r2SCAN+rVV10 run on MnRu5Ga4 (P4/mmm), (110) surface, 8.4 Å film (remark: doubtful) finished: magnetization M = 0.36 μ_B/atom
HSE06 run on HfTaNb6 (Amm2), neutral point defect Ta_Nb (site 2 of 4), vs. pure elements, 32 atoms/cell (remark: doubtful: it includes the strain energy of another functional's geometry) finished: formation enthalpy = 0.02 eV